compound & symmetry & functional & largest local spin magnetic moment μ_spin [Bohr magnetons] \\
\hline
monoclinic Ta3V2S8 & C2/m & HSE06 & 2.199 \\